Formula, Case, Theory, Remark, Result
"Ge(100)-(2×1):OH,H with one OH and one H per dimer and the OH groups aligned along one side of the row", "reaction O-H* + SiCl4 → O-SiCl3* + HCl (first ligand exchange), periodic surface cell, 1.28 nm²", transition-state theory on RPBE//r2SCAN+rVV10, r2SCAN+rVV10 missed its lab check on barriers; this method's largest rise lies between other states, "log10 of the rate of crossing the barrier in s⁻¹ (from the gas at 1 Torr, per free site, 100 °C) -13.9; log10 of the rate of crossing the barrier in s⁻¹ (from the gas at 1 Torr, per free site, 200 °C) -10.7; log10 of the rate of crossing the barrier in s⁻¹ (from the gas at 1 Torr, per free site, 300 °C) -8.7; log10 of the rate of crossing the barrier in s⁻¹ (from the gas at 1 Torr, per free site, 400 °C) -7.2"
"Si0.5Ge0.5(100)-(2×1), with one Cl on each dimer atom", "etch step (*Ge)GeCl3 + HCl(g) → *GeH + GeCl4(g) (HCl breaking the last Ge-Ge back bond; once the site has reacted with 2 Cl2), at the Ge that starts bonded to Cl at 2.17, Cl at 2.17, Cl at 2.18 and Ge at 2.57 Å, whose 2.57 Å bond breaks, 1.22 nm² cell", transition-state theory on rev-vdW-DF2//r2SCAN+rVV10, r2SCAN+rVV10 missed its lab check on barriers; includes the strain of a crowded layer; one random arrangement of the alloy, "log10 of the rate of crossing the barrier in s⁻¹ (from the gas at 1 Torr, per free site, 25 °C) -2.8; log10 of the rate of crossing the barrier in s⁻¹ (from the gas at 1 Torr, per free site, 250 °C) 0.1; log10 of the rate of crossing the barrier in s⁻¹ (from the gas at 1 Torr, per free site, 600 °C) 1.9; log10 of the rate constant of crossing the barrier in s⁻¹ (from the adsorbed state, 25 °C) 2.8; log10 of the rate constant of crossing the barrier in s⁻¹ (from the adsorbed state, 250 °C) 6.9"
(100) silicon with a 2×1 dimer reconstruction and every dimer atom singly H-terminated, "etch step (*Si)2(*SiH)Si• + NF3(g) → (*Si)2(*SiH)SiF + NF2(g) (the dangling bond taking F from NF3), supercell cross-section 1.18 nm²", transition-state theory on RPBE//r2SCAN+rVV10, r2SCAN+rVV10 missed its lab check on barriers; semilocal DFT tends to lower or remove radicals' barriers, "log10 of the rate of crossing the barrier in s⁻¹ (from the gas at 1 Torr, per free site, 25 °C) -0.2; log10 of the rate of crossing the barrier in s⁻¹ (from the gas at 1 Torr, per free site, 250 °C) 1.3; log10 of the rate of crossing the barrier in s⁻¹ (from the gas at 1 Torr, per free site, 600 °C) 2.3"
"amorphous Si2N2O with NH2, OH and NH surface densities of 1.7, 3.4 and 3.4 nm⁻², respectively", "etch step (*O)Si(OH)3 + H2O(g) → *OH + Si(OH)4(g) (H2O breaking the last Si-O back bond; once the site has reacted with 2 H2O), scission of the 1.62 Å bond at the Si with starting Si-O bonds of 1.62, 1.62, 1.63 and 1.63 Å, in-plane cell area 1.18 nm²", transition-state theory on HSE06-D3(BJ)//r2SCAN+rVV10, "r2SCAN+rVV10 missed its lab check on barriers; its edge-sharing tetrahedra may be unusually reactive; one patch of a glass that a learned potential made; one site of one small amorphous model; the surface is metastable, as it has a lower form", "log10 of the rate of crossing the barrier in s⁻¹ (from the gas at 1 Torr, per free site, 25 °C) -16.2; log10 of the rate of crossing the barrier in s⁻¹ (from the gas at 1 Torr, per free site, 250 °C) -8.7; log10 of the rate of crossing the barrier in s⁻¹ (from the gas at 1 Torr, per free site, 600 °C) -4.6; log10 of the rate constant of crossing the barrier in s⁻¹ (from the adsorbed state, 25 °C) -13.6; log10 of the rate constant of crossing the barrier in s⁻¹ (from the adsorbed state, 250 °C) -2.7; log10 of the rate constant of crossing the barrier in s⁻¹ (from the adsorbed state, 600 °C) 3.1"
"hydroxylated α-Al2O3(0001), with 15.3 bridging OH per nm²", "reaction O-AlEt2* + H2O2 → O-AlEt(OEt)* + H2O (oxidant's insertion; following O-H* + AlEt3 → O-AlEt2* + C2H6; the grafted Al is bonded to one O and one OH of the surface), 1.37 nm² cell", transition-state theory on ωB97M-V//r2SCAN+rVV10, not checked against measurements, "log10 of the rate of crossing the barrier in s⁻¹ (from the gas at 1 Torr, per free site, 100 °C) 0.9; log10 of the rate of crossing the barrier in s⁻¹ (from the gas at 1 Torr, per free site, 200 °C) 0.9; log10 of the rate of crossing the barrier in s⁻¹ (from the gas at 1 Torr, per free site, 300 °C) 1.0; log10 of the rate of crossing the barrier in s⁻¹ (from the gas at 1 Torr, per free site, 400 °C) 1.0; log10 of the rate constant of crossing the barrier in s⁻¹ (from the adsorbed state, 100 °C) 2.3; log10 of the rate constant of crossing the barrier in s⁻¹ (from the adsorbed state, 200 °C) 4.4"
α-cristobalite SiO2(101) with a single-silanol density of 4.9 nm⁻², "reaction O-InEt2* + NH3 → O-InEt(NH2)* + C2H6 (co-reactant's ligand exchange; following O-H* + InEt3 → O-InEt2* + C2H6; the grafted In is bonded to one O and one OH of the surface), slab area 1.63 nm² per cell", transition-state theory on HSE06-D3(BJ)//r2SCAN+rVV10 with a ωB97M-V cluster correction, r2SCAN+rVV10 missed its lab check on barriers; a lower path may exist, "log10 of the rate of crossing the barrier in s⁻¹ (from the gas at 1 Torr, per free site, 100 °C) -3.5; log10 of the rate of crossing the barrier in s⁻¹ (from the gas at 1 Torr, per free site, 200 °C) -2.2; log10 of the rate of crossing the barrier in s⁻¹ (from the gas at 1 Torr, per free site, 300 °C) -1.3; log10 of the rate of crossing the barrier in s⁻¹ (from the gas at 1 Torr, per free site, 400 °C) -0.7; log10 of the rate constant of crossing the barrier in s⁻¹ (from the adsorbed state, 100 °C) -2.8; log10 of the rate constant of crossing the barrier in s⁻¹ (from the adsorbed state, 200 °C) 0.5"
otherwise uncovered (10-10) surface of InN, "reaction H2O(g) + CH3* → OH* + CH4(g) (exchange with a surface group; the molecule's H atom bonds to the surface group's C atom, and the rest of the molecule stays on the surface) at a surface In atom, H bonded to a neighbouring N, A = 1.61 nm² per cell", transition-state theory on HSE06-D3(BJ)//r2SCAN+rVV10, not checked against measurements, "log10 of the rate of crossing the barrier in s⁻¹ (from the gas at 1 Torr, per free site, 400 °C) 2.2; log10 of the rate of crossing the barrier in s⁻¹ (from the gas at 1 Torr, per free site, 550 °C) 2.3; log10 of the rate of crossing the barrier in s⁻¹ (from the gas at 1 Torr, per free site, 700 °C) 2.4; log10 of the rate constant of crossing the barrier in s⁻¹ (from the adsorbed state, 400 °C) 6.7; log10 of the rate constant of crossing the barrier in s⁻¹ (from the adsorbed state, 550 °C) 7.9; log10 of the rate constant of crossing the barrier in s⁻¹ (from the adsorbed state, 700 °C) 8.6"
(110)-oriented rutile TiO2 whose fluorinated surface holds 5.2 terminal and 5.2 bridging F ligands per square nanometre, "etch step *TiF + HF(g) → *TiF-F + H (on 1 O) (HF splitting its H-F bond), 1.15 nm^2 surface supercell", transition-state theory on rev-vdW-DF2//r2SCAN+rVV10, "not checked against measurements; sensitive to the slab's thickness; the surface is metastable, as it has a lower form", "log10 of the rate of crossing the barrier in s⁻¹ (from the gas at 1 Torr, per free site, 25 °C) -13.3; log10 of the rate of crossing the barrier in s⁻¹ (from the gas at 1 Torr, per free site, 250 °C) -6.7; log10 of the rate of crossing the barrier in s⁻¹ (from the gas at 1 Torr, per free site, 600 °C) -3.1; log10 of the rate constant of crossing the barrier in s⁻¹ (from the adsorbed state, 25 °C) -6.6; log10 of the rate constant of crossing the barrier in s⁻¹ (from the adsorbed state, 250 °C) 1.1"